DFT results

Formula & Space group & Theory & Remark & Alloy formation enthalpy from the F$\bar{4}$3m parent compounds MgZnIn and MgCdIn [meV per atom] \\
\hline
ordered MgZn$_{0.5}$Cd$_{0.5}$In & P$\bar{4}$m2 & hybrid DFT (HSE06) & doubtful: the cell and its end members may not have kept one structure & -3.386 \\